DFT results

VC (Fm-3m), migration of the H interstitial, without tunneling correction, p(H2) = 1 bar, dilute limit assumed, compound formation ignored
functional: r²SCAN + harmonic transition-state theory
remark: not checked against measurements; run without spin, though r2SCAN would give the crystal moments
log₁₀[Φ/(atoms m⁻¹ s⁻¹)] at 100 °C: -8.2
log₁₀[Φ/(atoms m⁻¹ s⁻¹)] at 400 °C: 4.2
log₁₀[Φ/(atoms m⁻¹ s⁻¹)] at 800 °C: 10.0

atomic I adsorbed on Ni-terminated δ-Ni2Si(100) (axes b < a < c)
functional: r²SCAN+rVV10//rev-vdW-DF2
remark: the same calculation in rev-vdW-DF2 missed its lab check on binding energies
adsorption free energy in the harmonic approximation at 200 °C and 10 Pa: -2.23 eV
adsorption free energy in the harmonic approximation at 300 °C and 10 Pa: -2.02 eV
adsorption free energy in the harmonic approximation at 400 °C and 10 Pa: -1.82 eV